Formula; System; Theory; Atomic spin population (Voronoi partitioning) [electrons]
4H-silicon carbide; Sc–Cl defect pair (Sc_{Si}–Cl_{C}), 4H polytype, charge +1, spin 1/2, on the quasi-cubic site of C and the quasi-cubic site of Si, about Cs symmetry, nucleus: Si with 4 C at 1.87 to 1.90 Å, 3.15 Å from the atom with the most spin, mean of 2 alike; PBEsol on HSE06 geometries; 0.020